{"compound": "MoSnS₂Te₂", "system": "2D sheet", "method": "PBE", "remark": "doubtful", "work function [eV]": 4.78}
{"compound": "CuNiBr₄", "system": "2D sheet", "method": "vdW-DF-cx", "work function [eV]": 6.07}
{"compound": "WMoReS₆", "system": "2D sheet", "method": "LDA", "work function [eV]": 4.47}
{"compound": "ruthenium(III) bromide", "system": "2D sheet", "method": "r2SCAN", "work function [eV]": 5.72}
{"compound": "NbWMoS₆", "system": "2D sheet", "method": "optB86b-vdW", "work function [eV]": 5.97}
{"compound": "tantalum diselenide", "system": "2D sheet", "method": "PBEsol", "work function [eV]": 5.49}
{"compound": "ZrVSe₂Te₂", "system": "2D sheet", "method": "PBEsol", "remark": "doubtful", "work function [eV]": 4.85}
{"compound": "MoReS₂Se₂", "system": "2D sheet", "method": "PBE", "remark": "doubtful", "work function [eV]": 4.56}
{"compound": "thallium phosphide", "system": "2D sheet", "method": "WC", "work function [eV]": 5.33}
{"compound": "TiPtS₂Te₂", "system": "2D sheet", "method": "PBE", "remark": "doubtful", "work function [eV]": 4.45}
{"compound": "NbOSe", "system": "2D sheet", "method": "PBE", "remark": "doubtful", "work function [eV]": 5.55}
{"compound": "Ti₂Te₃S", "system": "2D sheet, under an in-plane biaxial strain of -3%", "method": "r2SCAN", "remark": "doubtful", "work function [eV]": 4.91}
{"compound": "Ge₂WCrTe₆", "system": "2D sheet, under an in-plane biaxial strain of +2.4%", "method": "PBEsol", "remark": "doubtful", "work function [eV]": 4.78}
{"compound": "Cd₂SeTe", "system": "2D sheet", "method": "rev-vdW-DF2", "remark": "doubtful", "work function [eV]": 5.11}
{"compound": "HfSnSe₄", "system": "2D sheet", "method": "PBEsol", "work function [eV]": 5.80}
{"compound": "ZrTi₃Te₄P₂", "system": "2D sheet, under an in-plane biaxial strain of +4.5%", "method": "PBEsol", "work function [eV]": 5.23}